fluorite-type AuGa₂ by rVV10 → ΔH_f -0.21 eV per atom
CsCdAuS2 (Cmme) by B3LYP → ΔH_f -0.90 eV per atom
CaCu5-type LaNi₅ by LAK → ΔH_f -0.15 eV per atom [lab value: formation enthalpy -157.8 kJ/mol (298 K, direct reaction calorimetry)]
columbite-type NiNb₂O₆ by DFT-r2SCAN → ΔH_f -2.55 eV per atom
Ni2TiAl (Fm-3m) by PET-OMATPES (a learned potential that was trained on r²SCAN), at its own relaxed structure and not DFT's → ΔH_f -0.63 eV per atom
PbCl2-type SnCl₂ by r²SCAN0 → ΔH_f -1.11 eV per atom [lab value: formation enthalpy -328 kJ/mol (298 K)]
Br3 Cs1 Mn1 (P6₃/mmc, no. 194) by PBE+D3 → ΔH_f -1.27 eV per atom
nickelphosphide (Ni₃P) by DFT-HSE06 → ΔH_f -0.49 eV per atom [lab value: formation enthalpy -52.4 kcal/mol (298 K)]
vacancy-ordered double perovskite Rb2TeBr6 (Fm-3m) by RPBE → ΔH_f -1.05 eV per atom
BaYb2CuO5 (Pnma) by RPBE → ΔH_f -2.16 eV per atom
antifluorite Rb2O (Fm-3m) by MS2 → ΔH_f -0.94 eV per atom [lab value: formation enthalpy -330 kJ/mol (antifluorite, 298 K)]
Cs1 Cu2 I3 (Cmcm, no. 63) by PBE+D3 → ΔH_f -0.57 eV per atom